tetragonal rutile SnO2, +1.6% [110] uniaxial strain, lateral dimensions fixed by DFT-PBEsol → theoretical band gap 0.9 eV; vs measured: unstrained SnO2 (P42/mnm): band gap = 3.6 eV (bulk)